Computed values

Calculations on HfZrNb2N4 in P2/m (+0.8% (001) biaxial strain) with PBEsol yield a density of electronic states g(E) within roughly 0.2 eV on either side of the Fermi level of 0.350 states/eV per atom, a total energy per atom referenced to zero strain of 1.850 meV atom⁻¹ and an average in-plane stress (σxx + σyy)/2 (tensile > 0) of 3.690 GPa. Calculations on Ti2HfMoC4 in C2/m (-2.4% axial strain in the [010] direction) with PBEsol yield a density of electronic states g(E) within roughly 0.2 eV on either side of the Fermi level of 0.332 states/eV per atom, a total energy per atom referenced to zero strain of 9.372 meV atom⁻¹ and a uniaxial tensile stress (negative in compression) of -11.80 GPa. Calculations on Mn3WP2As2 in Pm (+3.6% biaxial strain in the (001) plane) with LDA yield a density of electronic states g(E) within roughly 0.2 eV on either side of the Fermi level of 0.619 states/eV per atom, a spin polarisation in the vicinity of the Fermi level of -18.00 % and a max. atomic spin moment ms of 2.001 μB. With PW91, we obtain for Li4Ag2ZnSn in R3m a density of electronic states g(E) within roughly 0.2 eV on either side of the Fermi level of 0.268 states/eV per atom. Calculations on IrAg in Cmmm with LDA yield a density of electronic states g(E) within roughly 0.2 eV on either side of the Fermi level of 1.031 states/eV per atom and an average electron speed at the Fermi level of 4.042 10⁵ m/s. Calculations on Fe3CoMn3 in Cm (+1% (100) biaxial strain) with LDA (remark: doubtful) yield a density of electronic states g(E) within roughly 0.2 eV on either side of the Fermi level of 1.537 states/eV per atom. With WC, we obtain for PtNiRu2 in C2/m (lattice parameters set to PtNiCu2 values) a density of electronic states g(E) within roughly 0.2 eV on either side of the Fermi level of 1.238 states/eV per atom and an average electron speed at the Fermi level of 3.442 10⁵ m/s. With SCAN, we obtain for ordered Ta0.5Nb0.5C in P-6m2 a density of electronic states g(E) within roughly 0.2 eV on either side of the Fermi level of 0.410 states/eV per atom and an average electron speed at the Fermi level of 6.503 10⁵ m/s.